DFT-r2SCAN gives Cd$_3$MgBa$_2$Sb$_4$ (C222) a mean distance from Cd to its 8 nearest neighbours of 3.078 Å.